NiIn2O5 (space group P-1) by r²SCAN+U → ρ 6.53 g/cm^3, energy above the convex hull of competing phases 84 meV per atom
MgSb2SiTe6 (space group P3), no spin by r²SCAN+rVV10 → ρ 5.54 g/cm^3, cohesive energy of the solid 2.99 eV per atom, N(EF) 0.219 per eV per atom
ScWGe2 (space group Pnma) by DFT (r2SCAN) → ρ 8.98 g/cm^3, energy above the convex hull of competing phases 56 meV per atom, cohesive energy of the solid 5.33 eV per atom, N(EF) 0.31 per eV per atom
RbBaHgSb (space group P4/nmm) by DFT (r2SCAN) → ρ 5.76 g/cm^3, energy above the convex hull of competing phases 5 meV per atom, cohesive energy of the solid 2.25 eV per atom
Mg2CoRh5B2 (space group P4/mbm) by DFT (r2SCAN) → ρ 8.50 g/cm^3, energy above the convex hull of competing phases -45 meV per atom, cohesive energy of the solid 5.29 eV per atom, N(EF) 0.43 per eV per atom
Cu3Si3B2 (space group P1) by DFT (r2SCAN) → ρ 4.82 g/cm^3, energy above the convex hull of competing phases 104 meV per atom, cohesive energy of the solid 4.71 eV per atom, N(EF) 0.18 per eV per atom
Ti5Os7Sb3 (space group R3m) by DFT (r2SCAN) → ρ 13.36 g/cm^3, energy above the convex hull of competing phases 223 meV per atom, cohesive energy of the solid 6.19 eV per atom, N(EF) 0.45 per eV per atom
TlGeSe3 (space group Cc) by DFT (r2SCAN) → ρ 5.53 g/cm^3, energy above the convex hull of competing phases 29 meV per atom, cohesive energy of the solid 3.06 eV per atom
SrC2 (space group P2/c) by DFT (r2SCAN) → ρ 3.62 g/cm^3, energy above the convex hull of competing phases 58 meV per atom, cohesive energy of the solid 5.76 eV per atom; vs measured: SrC2 (tetragonal, I4/mmm): density = 3.2 g/cm³
Ce2ReOs3 (space group P63/mmc) by DFT (r2SCAN) → ρ 15.68 g/cm^3, energy above the convex hull of competing phases -16 meV per atom, cohesive energy of the solid 6.87 eV per atom, N(EF) 1.22 per eV per atom
TiO2-II by r²SCAN+U → ρ 4.31 g/cm^3; vs measured: density = 4.39 g/cm³ (srilankite)
SrCo2NbN3 (space group Cmc21) by DFT (r2SCAN) → ρ 5.30 g/cm^3, energy above the convex hull of competing phases 285 meV per atom, cohesive energy of the solid 5.05 eV per atom
Cs2IF (space group R-3m) by DFT (r2SCAN) → ρ 4.28 g/cm^3, energy above the convex hull of competing phases 81 meV per atom, cohesive energy of the solid 3.12 eV per atom
Cu4AuPO4 (space group P4/nmm) by r²SCAN+rVV10 → ρ 6.60 g/cm^3, energy above the convex hull of competing phases 251 meV per atom, cohesive energy of the solid 4.40 eV per atom, N(EF) 0.40 per eV per atom
Mn2Fe3Co7Ga2 (space group R-3m) by DFT (r2SCAN) → ρ 8.59 g/cm^3, energy above the convex hull of competing phases 7 meV per atom, cohesive energy of the solid 4.46 eV per atom, N(EF) 0.44 per eV per atom
Mg2BeSi3N6 (space group P1) by DFT (r2SCAN) → ρ 3.20 g/cm^3, energy above the convex hull of competing phases 34 meV per atom, cohesive energy of the solid 5.51 eV per atom
Ba3YN3 (space group P21/c) by r²SCAN+rVV10 → ρ 5.53 g/cm^3, energy above the convex hull of competing phases 106 meV per atom, cohesive energy of the solid 4.59 eV per atom
PO (space group P-1) by r²SCAN+rVV10 → ρ 2.57 g/cm^3, energy above the convex hull of competing phases 40 meV per atom, cohesive energy of the solid 4.67 eV per atom
LaY2P3 (space group P63/mmc) by r²SCAN+rVV10 → ρ 4.69 g/cm^3, energy above the convex hull of competing phases 40 meV per atom, cohesive energy of the solid 5.75 eV per atom, N(EF) 0.06 per eV per atom
HoCCl6 (space group P63/m) by r²SCAN+rVV10 → ρ 2.57 g/cm^3, energy above the convex hull of competing phases 236 meV per atom
Cr2Ga3Si (space group Cmcm) by DFT (r2SCAN) → ρ 6.05 g/cm^3, energy above the convex hull of competing phases 80 meV per atom, cohesive energy of the solid 3.43 eV per atom, N(EF) 0.36 per eV per atom
Au3SbSe4 (space group P-1) by r²SCAN+rVV10 → ρ 8.71 g/cm^3, energy above the convex hull of competing phases 18 meV per atom, cohesive energy of the solid 3.26 eV per atom
HfNb3Mn4Ge4 (space group P-62m) by DFT (LDA) → ρ 9.58 g/cm^3, energy above the convex hull of competing phases 15 meV per atom, N(EF) 0.54 per eV per atom
MgIn2Ga (space group R3m) by DFT (r2SCAN) → ρ 5.46 g/cm^3, energy above the convex hull of competing phases 18 meV per atom, cohesive energy of the solid 2.43 eV per atom, N(EF) 0.24 per eV per atom